First-principles data

Task: estimate the DFT (r2SCAN) result for La5SnSi2 [I4/mcm, no. 140].
Answer: saturation magnetic polarisation J_s 0.053 T and spin polarisation at the Fermi level 53 %

Q: What does DFT (r2SCAN) give for TaMnIrPt [Pmmm]?
A: The saturation magnetic polarisation J_s is 0.56 T and the spin polarisation at the Fermi level is -78 %.

Q: What does r²SCAN+rVV10 give for Y6FeTe2 [P-62m, no. 189]?
A: The saturation magnetic polarisation J_s is 0.078 T and the spin polarisation at the Fermi level is 10 %.

Q: What does DFT (r2SCAN) give for MnNi5Zn6 [Immm]?
A: The saturation magnetic polarisation J_s is 0.30 T and the spin polarisation at the Fermi level is -17 %.

Q: What does r²SCAN+U give for Cs2Ni3RhF12 [R-3m, no. 166]?
A: The saturation magnetic polarisation J_s is 0.21 T and the spin polarisation at the Fermi level is 100 %.

Q: What does DFT (r2SCAN) give for PaFe3B [Pm-3m, no. 221]?
A: The saturation magnetic polarisation J_s is 0.36 T and the spin polarisation at the Fermi level is -64 %.

Task: estimate the DFT (r2SCAN) result for VFe2Ru [F-43m, no. 216].
Answer: saturation magnetic polarisation J_s 1.12 T and spin polarisation at the Fermi level -34 %

Q: What does DFT (r2SCAN) give for Am2(CN2)3 [C2/m, no. 12]?
A: The saturation magnetic polarisation J_s is 0.92 T and the spin polarisation at the Fermi level is 100 %.

Task: estimate the r²SCAN+rVV10 result for Ag6BiCl12 [R-3, no. 148].
Answer: saturation magnetic polarisation J_s 0.018 T and spin polarisation at the Fermi level 0.0 %

Task: estimate the r²SCAN+rVV10 result for CsTl2U3S8 [Cm, no. 8].
Answer: saturation magnetic polarisation J_s 0.13 T

Task: estimate the DFT (r2SCAN) result for EuZrSi3O9 [P-6c2].
Answer: saturation magnetic polarisation J_s 0.43 T

Q: What does DFT (r2SCAN) give for Hf2Ni3Rh3 [Pmmm, no. 47]?
A: The saturation magnetic polarisation J_s is 0.19 T and the spin polarisation at the Fermi level is -41 %.

Task: estimate the r²SCAN+U result for NbV2O7 [Pa-3, no. 205].
Answer: saturation magnetic polarisation J_s 0.070 T and spin polarisation at the Fermi level 99 %

Q: What does DFT (r2SCAN) give for TiCoPt6 [P4/mmm, no. 123]?
A: The saturation magnetic polarisation J_s is 0.32 T and the spin polarisation at the Fermi level is -9 %.

Task: estimate the r²SCAN+U result for SrCa2CuF8 [P-1, no. 2].
Answer: saturation magnetic polarisation J_s 0.070 T

Q: What does DFT (r2SCAN) give for Sr8Zn2In [C2/m, no. 12]?
A: The saturation magnetic polarisation J_s is 0.021 T and the spin polarisation at the Fermi level is -57 %.

Q: What does DFT (r2SCAN) give for Sc5CoAl4 [P4/mmm, no. 123]?
A: The saturation magnetic polarisation J_s is 0.040 T and the spin polarisation at the Fermi level is 18 %.

Task: estimate the r²SCAN+U result for RbNiPdF6 [C2, no. 5].
Answer: saturation magnetic polarisation J_s 0.23 T

Task: estimate the DFT (r2SCAN) result for Sr3Zn2 [R-3c, no. 167].
Answer: saturation magnetic polarisation J_s 0.017 T and spin polarisation at the Fermi level -3 %

Task: estimate the r²SCAN+U result for Sr2FePuO6 [P2_1/c, no. 14].
Answer: saturation magnetic polarisation J_s 0.69 T

Task: estimate the DFT (r2SCAN) result for Eu2Pd2In [C2/c, no. 15].
Answer: saturation magnetic polarisation J_s 1.37 T and spin polarisation at the Fermi level 53 %

Task: estimate the DFT (r2SCAN) result for LaFe10Si2 [Immm, no. 71].
Answer: saturation magnetic polarisation J_s 1.64 T and spin polarisation at the Fermi level -41 %

Q: What does r²SCAN+U give for Ca2CrVO7 [Cm]?
A: The saturation magnetic polarisation J_s is 0.072 T.

Q: What does DFT (r2SCAN) give for EuB2S4 [P2_1/c, no. 14]?
A: The saturation magnetic polarisation J_s is 0.63 T.

Q: What does DFT (r2SCAN) give for Sr4Ru6O18Cl [I23, no. 197]?
A: The saturation magnetic polarisation J_s is 0.024 T and the spin polarisation at the Fermi level is 12 %.

Task: estimate the r²SCAN+U result for NiTi2O2(PO4)2 [P21/c].
Answer: saturation magnetic polarisation J_s 0.13 T

Task: estimate the DFT (r2SCAN) result for Mg2FeIr5Si2 [P4/mbm, no. 127].
Answer: saturation magnetic polarisation J_s 0.35 T and spin polarisation at the Fermi level 4 %

Task: estimate the DFT (r2SCAN) result for Li3MnCr2Se6 [C2/m, no. 12].
Answer: saturation magnetic polarisation J_s 0.52 T and spin polarisation at the Fermi level 100 %

Task: estimate the r²SCAN+U+rVV10 result for NaAgMnI4 [I-4, no. 82].
Answer: saturation magnetic polarisation J_s 0.22 T

Task: estimate the DFT (r2SCAN) result for SrCu(CO3)2 [P-1].
Answer: saturation magnetic polarisation J_s 0.098 T

Task: estimate the r²SCAN+rVV10 result for CsAmSe2 [P6_3/mmc, no. 194].
Answer: saturation magnetic polarisation J_s 0.52 T and spin polarisation at the Fermi level 100 %

Q: What does r²SCAN+U give for LiNi2O4 [Imma, no. 74]?
A: The saturation magnetic polarisation J_s is 0.18 T.